rhombohedral Ga3O3(PO4) in R3m, no. 160, oxygen self-interstitial; r2SCAN with HSE06 band edges; E(+2/+1) - E_VBM: 0.51 eV; E_CBM - E(+2/+1): 4.92 eV; E(+1/0) - E_VBM: 1.82 eV; E_CBM - E(+1/0): 3.61 eV; E(0/-1) - E_VBM: 2.93 eV; E_CBM - E(0/-1): 2.50 eV
monoclinic MgGa4O7 in C2/c, no. 15, fluorine incorporated on the oxygen sublattice, site 8f at 0.1 0.24 0.61; HSE06; E(+1/-1) - E_VBM: 4.23 eV; E_CBM - E(+1/-1): 0.27 eV
cubic scandium fluoride, interstitial copper atom; r2SCAN with HSE06 band edges (remark: further charges may be stable); E(+2/+1) - E_VBM: 3.79 eV; E_CBM - E(+2/+1): 5.01 eV; E(+1/-1) - E_VBM: 7.03 eV; E_CBM - E(+1/-1): 1.77 eV
wurtzite gallium nitride in P63mc, no. 186, calcium–lithium defect pair (Ca_Ga–Li_Ga); r2SCAN (remark: the host may rearrange around Ca_Ga–Li_Ga(0)); E(0/-2) - E_VBM: 0.69 eV